First-principles data

Crystal	Functional	Grain-boundary energy γGB [J/m^2]
Σ17(410) GB in Mo	r2SCAN (VASP, on a learned potential's structure, cutoff ev: 450, mesh ang: 32, semicore: True)	2.159
a Σ5(310) grain boundary in Cu	LDA (VASP, on a learned potential's structure, mesh ang: 45)	1.07
grain boundary on the (21-30) plane in Ru	r2SCAN (VASP, on a learned potential's structure, cutoff ev: 450, mesh ang: 45, semicore: True)	1.942